Formula & Space group & Case & Functional & Remark & Result & lab value \\
\hline
Cu3Au-type SnPt3 & - & at 5 GPa & DFT-r2SCAN & - & unit-cell parameter a 4.001 angstrom; ρ 18.25 g cm⁻³; average nearest-neighbour interatomic distance 2.829 angstrom; min. Sn–1NN distance 2.829 angstrom; maximum first-shell Sn–neighbour separation r_max 2.829 angstrom; ΔV/V0 -2.093 % & SnPt3 (L1_2, Pm-3m) at ambient pressure: a = 4 Å \\
MgAg2 & Cmcm & at 12 GPa & MACE-MPA-0 (machine-learned potential) & without LO-TO splitting & ω_max(Γ) 292 cm⁻¹ & - \\
LuHf & P-6m2, No. 187 & on the lattice of HfZr & WC & - & DOS near EF (about ±0.2 eV) 1.250 states/eV per atom; mean Fermi speed 2.857 10⁵ m/s & - \\
CrScGe2 & Cmcm, No. 63 & - & DFT-PBEsol & - & net magnetic moment μ 0.40 μ_B/atom & - \\
V4TiSi3 & I4/mcm, No. 140 & - & revTPSS & - & DOS near EF (about ±0.4 eV) 0.801 states/eV per atom & - \\
matlockite-type BaFCl & P4/nmm, No. 129 & - & AM05 & - & calculated energy gap 5.85 eV & - \\
HgRh2Cd4Si & R3m, No. 160 & - & PET-OMAD-S (machine-learned potential) & - & elastic stiffness c44 12.69 GPa & - \\
ordered W0.875Mo0.125 & P-4m2, No. 115 & +2% uniaxial strain along [110] & DFT-r2SCAN & - & unit-cell parameter a 5.090 angstrom; c lattice constant 5.029 angstrom; ρ 17.63 g cm⁻³; average nearest-neighbour interatomic distance 2.602 angstrom; min. Mo–1NN distance 2.515 angstrom; maximum first-shell Mo–neighbour separation r_max 3.140 angstrom & - \\